{"formula": "LiHFeAsO₅", "sg": "P1̄, no. 2", "case": "Br(O) center (site 4 of 5), 1 in 20", "xc": "GGA-PBEsol", "remark": "not the ground state", "total spin magnetic moment of the cell [μ_B]": 19, "maximum atom-resolved spin moment [μ_B]": 3.880}
{"formula": "Zr₄NiCu", "sg": "I422, no. 97", "case": "Nb(Zr) center, 1 in 16", "xc": "r2SCAN+SOC", "remark": "doubtful: it includes the strain energy of another functional's geometry", "energy of substitution [eV]": 0.37}